perturbation theory (r2SCAN) run on tetragonal GeTe4Zn2 [I-4, tetragonal], temperature: 600, bands: hse06, carriers: electrons, doping: 19 finished: electronic permittivity, as AMSET was given it = 10.5
r2SCAN meta-GGA run on hexagonal BaGa2Rh3 [P6/mmm, hexagonal] finished: magnetic moment = 0.0 μB/atom
HSE06 with spin-orbit coupling run on B8 BeSe finished: inversion energy by HSE06 (negative if inverted) = 3.27 eV, band gap by HSE06 with spin-orbit coupling = 1.03 eV, topological band gap by HSE06 = 0.00 eV
r2SCAN meta-GGA run on cubic FeTcV2 [Fm-3m, cubic] finished: spin polarisation of the current, negative for the minority spin = -1 %, lowest plasma frequency of any direction = 5.19 eV, highest plasma frequency of any direction = 5.19 eV, resistivity times mean free path = 7.9 10⁻¹⁶ Ω m², resistivity times mean free path, along the best axis = 7.9 10⁻¹⁶ Ω m², resistivity times mean free path, along the worst axis = 7.9 10⁻¹⁶ Ω m²
HSE06 hybrid DFT run on orthorhombic BaF2O3W [Pmn2_1, orthorhombic] finished: static dielectric constant = 16
r2SCAN+rVV10 run on tetragonal CdHg2Te4Zn [P-42m, tetragonal] finished: density = 6.87 g/cm³, energy above competing phases = 10 meV/atom, cohesive energy = 2.15 eV/atom
r2SCAN meta-GGA run on Ti2Ni-type Hf2Ni(100) slab, spin polarisation off finished: work function = 3.7 eV
GGA-PBEsol run on SrTl4Te [Cmcm] finished: volume = 32 Å³/atom
HSE06+D3 run on Pb2Bi2Te3Se2 [P-3m1] finished: volume = 30 Å³/atom
Boltzmann equation in PET-MAD, on a structure that the potential relaxed and DFT didn't run on trigonal Cu3O2Tl [P-3m1, trigonal], temperature: 300 finished: mean width of the phonons, as a share of their frequency, at 300 K by the Boltzmann equation in a learned potential = 13.49 %
r2SCAN+rVV10 run on cubic CO2(221) slab [Pa-3, cubic] finished: surface energy = 0.1 J/m2
GGA-PBEsol run on hexagonal AsC2Hf2PTa2 [P-6m2, hexagonal] finished: magnetic moment = 0.0 μB/atom